Simulation summary

Al2Cu (space group I4/mcm, no. 140), freestanding 1.1 nm (100) film, 11 atomic planes, both surfaces truncated at the Al plane 1.09 Å above the next Al plane, ordered array of 3.5 Cl adatoms per nm² on the upper surface by DFT (r2SCAN) (remark: this method missed its lab check on elements' work functions; partly reconstructed from the ideal cut) -> WF (avg. of top and bottom faces) 4.88 eV
bare Mo(110), band of the antisymmetric C-H stretch of CH3 bonded to Al (2 modes per cell) at the reacting site after the step AlMe2(OiPr) → AlMe(OiPr)* + Me*, 1.1 nm² cell by rev-vdW-DF2 (remark: not checked against measurements; the product may have lower forms) -> IR intensity per cell from the dynamic dipole normal to the surface 2.2 km/mol